Task: estimate the harmonic transition-state theory on r2SCAN+rVV10//rev-vdW-DF2 result for the reaction N2H4* → 2 NH2* on Ru(10-15) precovered with 2.2 tmm per nm² (1.35 nm² cell, tmm: trimethylenemethane) (remark: the same calculation in rev-vdW-DF2 missed its lab check on clean surfaces' barriers; the layer rearranges into a lower form than its reference; the layer has a lower arrangement that the search missed; counts from the reactant's rearranged layer; the search may have missed a lower arrangement of the layer).
Answer: base-10 logarithm of the forward reaction rate constant in s⁻¹ at 200 °C 8.0, base-10 logarithm of the forward reaction rate constant in s⁻¹ at 300 °C 8.9 and base-10 logarithm of the forward reaction rate constant in s⁻¹ at 400 °C 9.6

Q: What does hybrid DFT (HSE06) give for Y on Zr's site next to a vacancy of O in ZrSiO4 (I41/amd) (charge 0, spin 1/2, about Cs symmetry, nucleus: Zr with 7 O at 2.08 to 2.25 Å, 3.14 Å from the atom with the most spin) (remark: this charge is never the stable one; the isotropic part is numerically unsure by about 3 MHz; the isotropic part lacks core polarization)?
A: The ⁹¹Zr principal hyperfine coupling constant of smallest magnitude is -0.86 MHz, the zirconium-91 principal hyperfine coupling (intermediate in magnitude) is 6.92 MHz and the A(⁹¹Zr) principal value (largest in magnitude) is 7.68 MHz.

Task: estimate the HSE06 ΔSCF result for an O atom (bonded to 1 Si at 1.59 Å and 1 Hf at 1.99 Å with an angle of 141°; 4.6 Å from the defect's centre; 1.3 Å into the amorphous SiO2 from the interface) at an O vacancy (charge -1; spin moment 1 μB; 0.6 Å into the amorphous SiO2 from the interface) in a stack of HfO2 (monoclinic, (001) orientation) on SiO2 (amorphous) (remark: atoms' shifts narrowly missed their lab check; one small model of the interface; the mean of any spin-split line; includes this model's interface dipole).
Answer: O 1s core-level shift relative to the mean binding energy inside the defect-free monoclinic HfO2 -0.42 eV

Task: estimate the B3LYP-D4/C-PCM result for the first transition state in the aqueous cleavage of the Si-H bond of Si(SiH3)2(OH)-H (a cluster model of silicon) by OH⁻ with N(CH3)4⁺ (3 further explicit waters, etchant at 1 mol/L, its parts already together, associative path; at this point: Si-O forms and H transfer).
Answer: Si(central)–H(leaving) bond length 1.478 angstrom, absolute value of the imaginary frequency 587 cm^-1, r(Si–O, forming) 2.601 angstrom and angle between the forming bond and the leaving-group bond 73 degrees

Task: estimate the rev-vdW-DF2 result for an ordered monolayer of the amine C6H7N (R-NH2 → RNH2*, R = phenyl) on unmodified ZrN (100) surface (3.18 molecules per nm², 1 per cell).
Answer: mean molecule–substrate bond count 1 per molecule and d(N_mol–Zr_surf) 2.46 angstrom

Task: estimate the hybrid DFT (HSE06) result for the N-Mg pair (N_C–Mg_C) in C (carbon) (Fd-3m) (charge +1, spin 1, about C3v symmetry, nucleus: C with 3 C at 1.48 to 1.49 Å and 1 Mg at 1.87 Å, with the most spin, mean of 3 alike).
Answer: ¹³C hyperfine tensor eigenvalue with the smallest absolute value 5.15 MHz, A(¹³C) principal value (second largest in magnitude) 5.68 MHz, ¹³C hyperfine principal value Azz (largest in magnitude) 81.3 MHz and core polarisation term of the ¹³C isotropic HFCC -29.8 MHz

Q: What does HISS give for substitutional Al on the Si site near the interface of SiO2 on the polar faces of Al0.25Ga0.75N (5.7 Å into the amorphous SiO2 from interface 2, the N face, (000-1), of Al0.25Ga0.75N against SiO2, at a site bonded to 4 O) (remark: one site in one model; the same calculation in HSE06 missed its lab check)?
A: The ε(0/-1) − E_VBM, Al0.25Ga0.75N is 0.95 eV.

Task: estimate the r2SCAN-D4/SMD//B3LYP-D4 result for the aqueous cleavage of the Mo-O bond of MoO2(OH)-OMoO2OH (a cluster model of MoO3) by HF (2 further explicit waters, etchant at 1 mol/L, a path on which the metal first binds the new group) (remark: this method missed its lab check; the metal has fewer neighbors than in many solids, so may react far more easily than its film; the metal may hold too few waters; ωB97M-V's barriers on metals are below measured ones; forms with a further bridge, which can be much lower, were left out).
Answer: Gibbs free energy of activation ΔG‡ at 25 °C for the greatest climb from the reactants or any previously reached minimum 40.8 kJ mol⁻¹ and log10(k_Eyring/s⁻¹) per bond at 25 °C with 1 mol/L etchant 5.6